At the HSE06 level, Ni5PbAs in No. 123 shows a computed E_gap of 0.00 eV.

At the LDA level, ordered Sc0.5In0.25Al0.25N in No. 99 shows a computed occupied-unoccupied gap of 0.152 eV.

At the HSE06 level, a neutral Mg monovacancy (v(Mg)) (4-fold site) in MgV2O4 in No. 160 (relative to the pure elements, supercell of 28 atoms) (remark: doubtful: it includes the strain energy of another functional's geometry) shows a defect formation enthalpy ΔHf of 5.54 eV.

According to SevenNet-0 (machine-learned potential), a neutral Cl monovacancy (V(Cl)) (next to 1 Mn) in Cs2CuMnCl6 in No. 139 (relative to the pure elements, supercell of 30 atoms) has a defect formation enthalpy ΔHf of 1.03 eV.

At the r2SCAN+SOC level, the (110) surface plane of TiV2Ir in No. 40 (t_film = 7.8 Å) (remark: doubtful: it includes the strain energy of another functional's geometry) shows a surface formation energy of 3.07 J/m2.

At the HSE06 level, the (010) surface plane of CdSiN2 in No. 33 (t_film = 16.7 Å) shows a computed direct gap Eg,dir of 3.010 eV.

At the LDA level, the (100) surface plane of Cs3H2F in No. 139 (t_film = 10.8 Å) (remark: doubtful: it includes the strain energy of another functional's geometry) shows a surface formation energy of 0.28 J/m2.

According to SCAN+rVV10, a substitutional Bi impurity at the Mo site (Bi(Mo)) (site 3 of 3) in a sheet of ordered W0.4Mo0.6S0.4Se1.6 (sublattice concentration 1/6) has an electron affinity χ of 5.01 eV.

At the SCAN level, the (110) surface of InAlAsSb in Pmn21 (15.0 Å film) shows an electron affinity χ of 3.98 eV.

At the MACE-MPA-0 (machine-learned potential) level, a substitutional Si impurity at the Al site (Si(Al)) in SrGa3Al4 in No. 123 (sublattice concentration 1/16) shows a ΔE_sub of 0.53 eV.

According to r2SCAN, La5ZrZn6Sn6 in No. 143 (widely separated impurity pair) has a minimum Zr–Zr separation of 6.125 angstrom.

According to PBEsol, a neutral Co antisite on the Si site (Co(Si)) in V2CoNiSi2 in No. 115 (supercell of 24 atoms) (remark: doubtful) has a net magnetic moment of the simulation cell (spin only) of 1.028 Bohr magnetons and a maximum local spin moment of 1.166 Bohr magnetons.

At the PBEsol level, the (110) surface plane of La6Co2N in No. 12 (t_film = 3.7 Å) shows a density of states within about 0.2 eV of the Fermi energy of 1.105 states/eV per atom.

According to HSE06, the (100) surface plane of SrNiGe2 in No. 65 (t_film = 8.3 Å) has a density of states within about 0.2 eV of the Fermi energy of 0.426 states/eV per atom.

At the HSE06 level, the (11-20) surface plane of BaGeOsO6 in No. 149 (t_film = 10.3 Å) shows a computed direct gap Eg,dir of 2.001 eV.

At the r2SCAN level, a substitutional C impurity at the N site (C(N)) in Zr3InN in No. 63 (sublattice concentration 1/6) shows a density of states within about 0.4 eV of the Fermi energy of 0.545 states/eV per atom.